| formula | symmetry | case | theory | remark | result |
|---|---|---|---|---|---|
| hexagonal ordered Sn0.5Ge0.5 | P6_3mc | (10-10) slab, 11.2 Å thick hydrogen-passivated film | HSE12s | - | computed smallest valence-to-conduction band gap at the same k-point 0.985 eV |
| monoclinic BiAg5Te6 | C2/m | neutral Ag antisite on the Te site (Ag_Te) (site 2 of 2), supercell size: 36 atoms | HISS | - | density of states N(E) averaged over approximately E_F ± 0.4 eV 0.405 states/eV per atom |
| RbK2SbBr6 | R3 | Cl substituting for Br (site 2 of 2), 1 in 18 | PET-OMat-S (machine-learned potential) | - | energy of substitution -0.40 eV |
| ferberite (ferrous tungstate) | - | (001) slab, 7.4 Å thick layer | PBEsol+DMFT | - | largest lasting magnetic moment of any d shell in the paramagnetic regime 3.819 Bohr magnetons; instantaneous d-shell moment (maximum over sites) 3.846 Bohr magnetons |
| HfTe5 | Cmcm | Sc substituting for Hf, 1 in 6 | PET-OMAD-S (machine-learned potential) | doubtful: it includes the strain energy of another functional's geometry | energy of substitution -0.30 eV |
| monoclinic AlScY2O6 | P2_1/c | (010) slab, 11.1 Å thick layer | LDA | - | computed smallest valence-to-conduction band gap at the same k-point 3.532 eV |
| tetragonal Ag2NaCl3 | I4/mmm | (001) slab, 16.4 Å thick layer | HSE | - | computed smallest valence-to-conduction band gap at the same k-point 4.193 eV |
| Pd4In3Al | P4/mmm | (110) surface, 11.1 Å film | SOGGA | doubtful: it includes the strain energy of another functional's geometry | E_surf 1.19 J/m^2 |
| CaCl2 | - | (101) film, about 14 Å thick, with F for the outermost Cl | optB88-vdW | - | electron affinity 0.58 eV |
| trigonal FeMn2C6N6 | P-31m | neutral N vacancy (V_N), 30-atom cell, μ_i = μ_i(pure element) | r²SCAN | doubtful: it includes the strain energy of another functional's geometry | E_f 4.79 eV |
| tetragonal aluminium(II) oxide (AlO) | I4/mmm | - | r²SCAN | - | unit-cell edge length a 3.504 Å; c lattice constant 8.291 Å; ρ 2.804 g/cc; average nearest-neighbor distance ⟨d_NN⟩ 1.916 Å; average distance from Al to its 4 nearest neighbors 1.916 Å |
| HgTe | P3221 | - | HSE | - | unit-cell edge length a 4.716 Å; c lattice constant 10.34 Å |
| CaMgIn | I4/mmm | - | GGA-PBEsol | - | density of states N(E) averaged over approximately E_F ± 0.4 eV 0.680 states/eV per atom |
| monoclinic ordered GaP0.5Sb0.5 | C2/m | (010) slab, 5.5 Å thick layer | HISS | doubtful | density of states N(E) averaged over approximately E_F ± 0.2 eV 0.446 states/eV per atom |
| monoclinic Pd7Ti3 | C2/m | (100) slab, 6.9 Å thick layer | r²SCAN | - | E_surf 1.99 J/m^2 |
| tetragonal Ca4GeTe5 | I4 | - | HSE | - | computed energy band gap 2.47 eV |
| tetragonal CuIr2Sc3 | P4/mmm | neutral Sc antisite on the Ir site (Sc_Ir), supercell size: 24 atoms | r2SCAN+SOC | - | density of states N(E) averaged over approximately E_F ± 0.4 eV 0.551 states/eV per atom |
| tetragonal ordered Sr0.5Ca2.5Zn2 | P4/mmm | (101) slab, 10.8 Å thick layer | HSE | - | computed energy band gap 0.00 eV |
| monoclinic AuCsSe3 | C2/c | (010) slab, 13.1 Å thick layer | GGA-PBEsol | - | E_surf 0.18 J/m^2 |
| AlY | - | slab cut parallel to the (001) plane, ~11 Å thick, outermost Al replaced by Ga | GGA-PBEsol | - | average nearest-neighbor distance ⟨d_NN⟩ 2.868 Å; height difference Δz between the highest and lowest atoms 8.895 Å; nearest-neighbor distance between a substituted site and the rest of the film 2.680 Å |
| orthorhombic RhW3B3 | Cmcm | neutral B vacancy (V_B) (next to 2 B), 42-atom cell, μ_i = μ_i(pure element) | r²SCAN | - | E_f 1.51 eV |
| tetragonal ULi4O5 | I4/m | (110) slab, 9.5 Å thick layer | sX-LDA | - | computed smallest valence-to-conduction band gap at the same k-point 3.833 eV |
| monoclinic ZnBaP | C2/m | (010) slab, 12.5 Å thick layer | GGA-PBEsol | - | computed smallest valence-to-conduction band gap at the same k-point 0.280 eV |
| rhombohedral Pt3RhSc3 | R-3 | Fe incorporated on the Rh sublattice (Fe_Rh) (14-fold site), sublattice concentration 1/4 | r2SCAN+rVV10 | - | energy of substitution 1.05 eV |